At the DFT-PBE level, monoclinic CrPtTe4 (chromium platinum telluride) (P2/m) (at 2 GPa) shows a magnetic moment of 0.5 μB per atom.
According to DFT-PBE, rhombohedral CoNiO2 (cobalt nickel oxide) (R-3m) (+2.4% (11-20) biaxial strain, out-of-plane dimension fixed) has a magnetic moment of 0.2 μB per atom.